Formula & Theory & Hole barrier from CaGe0.5Ti0.5O3 into BiSc0.25Al0.75O3 [eV] & Calculated Eg(CaTi0.5Ge0.5O3) [eV] & Calculated Eg(BiAl0.75Sc0.25O3) [eV] \\
\hline
CaGe0.5Ti0.5O3–BiSc0.25Al0.75O3 heterointerface, strained to BiSc0.25Al0.75O3 (001) & a dielectric-dependent hybrid with spin–orbit coupling & -1.251 & 4.986 & 3.084 \\